Computed values

When LaAuSi in Cmcm is calculated with GGA-PBEsol, the elastic Debye temperature is 263.2 K.
When the point defect Bi_Ti in orthorhombic perovskite CaTiO3 (on 1 of 8 sublattice sites) is calculated with LDA (remark: doubtful: it includes the strain energy of another functional's geometry), the substitution energy is 8.31 eV.
We ran r²SCAN on the point defect Si_N in hexagonal Hf2N2Se in P63/mmc (on 1 of 16 sublattice sites) and found that its net spin moment of the cell is 1 μB and its largest spin moment on one atom is 0.214 μB.
We ran LDA on a (001) thin film of RbNaCdO2 (thickness ≈ 7 Å, indices referred to the ordered cell) and found that its ionization energy is 3.99 eV.
When the point defect Bi_Te (site 1 of 2) in monoclinic SnPtS3Te in Cm (on 1 of 4 sublattice sites) is calculated with LDA, the density of states within about 0.4 eV of the Fermi level is 0.254 states/eV per atom.
We ran LAK on the monoclinic Sn6S2SeTe3 (010) surface in C2/m (6.4-Å-thick slab) (remark: doubtful: it includes the strain energy of another functional's geometry) and found that its surface energy is 0.33 J/m2.
We ran GGA-PBEsol on cubic CaRhP in P213 and found that its formation energy is -1.06 eV/atom.
When orthorhombic CsRb3Ge2Cl6Br2 in Amm2 is calculated with GAM, the calculated band gap is 2.06 eV.
We ran HSE on the neutral point defect Va_Te (next to 1 Pt and 2 Sn) in monoclinic Sn3PtS6Te2 in Cm (24-atom simulation cell, with respect to the elemental phases) and found that its formation energy is 0.82 eV.
We ran AM05 on the (10-10) surface of SrLa2Cu6 in P6/mmm (19.1 Å film) (remark: doubtful: it includes the strain energy of another functional's geometry) and found that its surface energy is 1.39 J/m2.
We ran revTPSS on Ba2SrSi3O9 in R-3m (remark: doubtful: it includes the strain energy of another functional's geometry) and found that its formation energy is -2.87 eV/atom.
We ran TPSS on an ultrathin sheet of monoclinic Hf3ZrS2Se6 in Pm (2L) and found that its hole mass (harmonic mean over directions) is 0.193 m_e.
When an ultrathin sheet of monoclinic SnGeSe4 in C2/c (2L) is calculated with HSE12, the calculated band gap is 1.19 eV.
We ran HSE on the rhombohedral CaZnAsH (11-20) surface in R-3m (8.2-Å-thick slab) and found that its ionization energy is 4.59 eV.
We ran HSEsol on the neutral point defect Va_Sr in tetragonal SrRuZnP in P4/nmm (supercell size: 32 atoms) and found that its density of states within about 0.4 eV of the Fermi level is 0.355 states/eV per atom.
When triclinic CsPbInBrCl5 in P1 is calculated with r²SCAN, the formation energy is -1.56 eV/atom.